DFT results

Calculations on orthorhombic Au2 Si1 in #36 with TM yield an energy of formation of 0.05 eV per atom.